DFT results

spinel zinc cobaltite was studied in r2SCAN, where its atomic volume equals 9.4 Å^3/atom.